Computed values

formula, case, functional, remark, result
bare Ru(0001), "reaction Ru(EtCp)2 → C14H17Ru* + H* (by C-H scission; Ru(EtCp)2 = bis(ethylcyclopentadienyl)ruthenium) at a full inhibitor layer of chlorotrimethylsilane (bound by SiMe3Cl → SiC3H8Cl* + ½ H2; 2.5 per nm²), less one molecule per cell,, 1.57 nm² cell, gas at 10 Pa", transition-state theory on rev-vdW-DF2//r²SCAN+rVV10, "not checked against measurements; the inhibitors move aside, over an unknown barrier; with estimated vibrations", "activation energy of the reaction from the adsorbed state, from the local Arrhenius slope at 250 °C 0.31 eV; log10 of the rate constant from the adsorbed state in s⁻¹ at 250 °C 10.1; base-10 logarithm of the reverse rate coefficient in s⁻¹ at 250 °C 7.8; log10 of the reaction probability at 250 °C -3.1"
clean TiN (100) facet, "reaction Mo(CO)6 → Mo(CO)5* + CO* at a full inhibitor layer of bis(dimethylamino)dimethylsilane (bound by SiMe2(NMe2)2 → SiC4H12N* + C2H6N*; 1.1 per nm²), less one molecule per cell,, 1.78 nm² slab cell, gas phase at 10 Pa", transition-state theory on r²SCAN+rVV10, "not checked against measurements; from a constrained structure, not a true saddle; its electronic state is in doubt; the product can fall back, so it assumes a further step that takes 1 s; with estimated vibrations", "log10(r_net / s⁻¹) per site at 150 °C, competing reactions neglected 3.1; log10(r_net / s⁻¹) per site at 250 °C, competing reactions neglected 2.4; log10(r_net / s⁻¹) per site at 350 °C, competing reactions neglected 1.5"
"disordered RuO2 layer on Ru(0001), with 3.8 OH per nm² (a model of ruthenium's native oxide)", "HfCl4 adsorbed on a full inhibitor layer of pyridine (bound by pyridine → pyridine*; 1.9 per nm²), less one molecule per cell,, cell footprint 1.57 nm²", transition-state theory on rev-vdW-DF2//r²SCAN+rVV10, not checked against measurements; a better pose may have been missed; its electronic state is in doubt; one patch of a glass that a learned potential made; with estimated vibrations, "Arrhenius parameter Ea of molecular desorption at 250 °C 2.22 eV; log10[k_des,mol (s⁻¹)] at 150 °C -7.8; log10[k_des,mol (s⁻¹)] at 250 °C -2.7; log10[k_des,mol (s⁻¹)] at 350 °C 0.7"
bare W(110) surface, "reaction [C4H9S]* + Zr(NMe2)4 → NMe2* + [C4H9S]Zr(NMe2)3 (Zr(NMe2)4 = tetrakis(dimethylamido)zirconium) at a full inhibitor layer of butanethiol (bound by BuSH → C4H9S* + ½ H2; 6.1 per nm²), less one molecule per cell,, 1.48 nm² slab cell, gas phase at 10 Pa", transition-state theory on optB88-vdW//r²SCAN+rVV10, "not checked against measurements; from a constrained structure, not a true saddle; the final products' energy is unknown; the reference layer relaxed to a lower form; with estimated vibrations", "log10(r_net / s⁻¹) per site at 150 °C, competing reactions neglected -62.1; log10(r_net / s⁻¹) per site at 250 °C, competing reactions neglected -51.6; log10(r_net / s⁻¹) per site at 350 °C, competing reactions neglected -44.4"